DFT results

- GaInZnO4 (#160), cobalt atom occupying a gallium lattice site, ordered host lattice, charge-neutral defect, N↑ − N↓ = 2: PBEsol (partly with r2SCAN force constants) + T-matrix (remark: not checked against measurements; leaves out scattering by the defect's spin or reorientation; the real, disordered material conducts heat much less well) lowest resonant phonon-scattering frequency, sharp or broad, from the scattering phase shifts 2.5 THz
- antipolar orthorhombic (Pbca) ZrO2 with Zn on 3.12% of the cation sites and Mo on 3.12% of the cation sites, stress-free, one quasi-random Zr30ZnMoO64 cell: r²SCAN (remark: not checked against measurements) pseudocubic lattice parameter, shortest axis 5.037 angstrom, intermediate pseudocubic lattice constant 5.093 angstrom, longest pseudocubic lattice parameter 5.257 angstrom
- interstitially incorporated Rh in amorphous W39Si23N38, seeded in the largest open-volume sites and relaxed, site-averaged: PBEsol on r2SCAN geometries (remark: the same calculation in r2SCAN missed its lab check; a learned potential made the glass; an estimate, as the glass settled further at some sites; the glass settled further at some sites; single hops understate the barrier to diffusion) E_sol(TS) of the lowest-barrier hop, ref. bulk Rh 1.22 eV
- amorphous indium zinc oxide with an atomic In:Zn ratio of 1:5, Zn atom (bonded to 4 O; 3.60 Å from the defect) at interstitial H (charge -1; as H on metal; nearest metals Zn at 1.7 Å, Zn at 1.7 Å, Zn at 2.6 Å, In at 2.6 Å and In at 3.3 Å): r²SCAN (remark: such values missed their lab check; a learned potential made the glass; usually not the lowest form at this charge; the sign means little, as η is near 1) ⁶⁷Zn quadrupolar coupling constant C_Q -14.8 MHz, EFG asymmetry parameter η 0.98
- C54-type TiSi2(001), clean and reconstructed, after O adsorption at 0.6 nm⁻², removal of one surface atom as Ti(g), lateral cell area of 1.57 nm²: RPBE//r2SCAN+rVV10 (remark: not checked against measurements; a rebuilt layer, which a real surface needn't reach; an upper bound) removal energy at the easiest site found, with any ligands taken from the surface 6.74 eV
- reconstructed fluorinated wurtzite ZnO(10-10) surface bearing F, after adsorption of 1.5 HF molecules per nm², removal of one surface atom as H2O(g), lateral cell area of 1.34 nm²: HSE06//r2SCAN+rVV10 (remark: not checked against measurements; a rebuilt layer, which a real surface needn't reach; an upper bound) removal energy at the easiest site found, with any ligands taken from the surface 1.59 eV
- amorphous Ga-Zn oxide (Ga:Zn = 5:1), Ga atom (bonded to 4 O; 3.19 Å from the defect) at an O vacancy (charge +2; the missing O was bonded to 3 Ga; nearest metals Ga at 1.8 Å, Ga at 1.9 Å, Ga at 2.6 Å, Ga at 3.2 Å and Ga at 3.3 Å): r²SCAN (remark: not checked against measurements; a learned potential made the glass; includes a lasting rearrangement of the glass; without the cell's charged background, about 0.2 eV higher per unit of positive charge; with the core hole its sign may differ) initial-state Ga 1s core-level binding energy shift relative to the Ga average in the defect-free film 0.00 eV, initial-state gallium 1s core-electron binding energy minus that of the same atom without the defect -0.05 eV
- amorphous ZrO2, reaction Zr-O + HBr → Zr-Br + H-O of one molecule with one Zr-O bond, at one 1.94 Å bond picked for a low transition state, with the attacked Zr bonded to 6 O, and the leaving O to 2 Zr at an angle of 150° to the bond: rev-vdW-DF2 on r2SCAN+rVV10 geometries (remark: the same calculation in r2SCAN+rVV10 missed its lab check on reaction energies; a learned potential made the glass; other bonds change too; the search is unsure in glasses with a metal; the molecule falls apart with no barrier; the attacked bond doesn't fully break) E(product) − E(empty glass) − E(free molecule) -0.24 eV
- MgO (Fm-3m), Ti on Mg's site next to a vacancy of O, charge -1, spin 3/2, about C4v symmetry, nucleus: Ti with 5 O at 2.23 to 2.36 Å, part of the defect and with the most spin: PBEsol on HSE06 geometries (remark: transition-metal guests' couplings missed their lab check; not a gapped ground state in this method; the orbital term is left out, and may be large) ⁴⁷Ti anisotropic hyperfine coupling b (A∥ = a + 2b) 0.61 MHz
- HNMe2 adsorbed on bare diamond(100), with symmetric dimers (2×1), undissociated, 0.99 molecules/nm²: RPBE-D3//r2SCAN+rVV10 (remark: the same calculation in r2SCAN+rVV10 missed its lab check; electrons probably enter the slab's conduction band, so it's sensitive to the cell and method) E_slab+ads − E_slab − E_ads,free -0.78 eV
- amorphous indium zinc oxide with an atomic In:Zn ratio of 1:2, O atom (bonded to 2 In and 2 Zn; 3.19 Å from the defect) at interstitial H (charge -1; as a hydroxyl; nearest metals Zn at 2.5 Å, In at 2.8 Å, Zn at 2.9 Å, Zn at 3.1 Å and In at 3.1 Å): LAK on r2SCAN geometries (remark: such values missed their lab check; a learned potential made the glass; it may ionize in a larger cell; metals trap two of the electrons, and in HSE06 such forms are almost never as stable as charge +1) ¹⁷O NMR quadrupolar coupling parameter C_Q 2.14 MHz
- Ir(CH2CHCH2)3* dissociation to Ir(CH2CHCH2)2(CH2CCH2)* + H* on NH/Ir(111) with 3.7 NH species/nm², simulation cell of 1.61 nm² in the surface plane: rev-vdW-DF2 (remark: counts from the reactant's rearranged layer; the top may be too high, as its layer is in a higher form than the reactant's; the search may have missed a lower arrangement of the layer; the barrier may be too low, as DFT didn't follow the whole path) dTS(C-H), breaking bond 1.38 angstrom, TS imaginary mode frequency with a frozen slab (absolute value) 47 cm⁻¹, Bader charge on the adsorbate in the transition state (net) -0.11 e, ZPE correction to Ea,fwd -0.10 eV
- *(CH3)3CNH2 → *CH3C(CH2)(CH3)NH2 + *H on Mo(110) predosed with chlorine to 8.0 atoms nm⁻², simulation cell of 1.12 nm² in the surface plane: r2SCAN+rVV10//rev-vdW-DF2 (remark: the same calculation in rev-vdW-DF2 missed its lab check on clean surfaces' barriers; the barrier may be too high, as the path starts above the reactants' lowest state) transition-state energy referenced to the vapor-phase reactant 0.91 eV, transition-state destabilization relative to the clean surface, both energies referenced to the gas (positive = less stable) 1.75 eV
- CuAu-I ordered GaInAs2, complex formed by a beryllium atom occupying a gallium lattice site and a silicon atom occupying an indium lattice site, alternating In and Ga (001) planes (real alloy largely random), charge state 0: r²SCAN Bader atomic charge at a single Ga site (distance to defect centre: 6.2 Å) 0.68 e
- V_C near the interface of SiO2 on the 4H polytype of SiC, (1-100) face, in 4H-SiC, 1.2 Å from interface 2, site coordinated by 4 Si: HSE (remark: one site in one model; not converged with the cell's size; this method missed its lab check) U_eff = E(q+1) + E(q−1) − 2E(q) at q = +1 -0.10 eV
- a single Mg adatom on Au(111): RPBE (remark: the same calculation in r2SCAN+rVV10 missed its lab check on metal adatoms) ΔE_ads from the free atom (negative = exothermic) -1.529 eV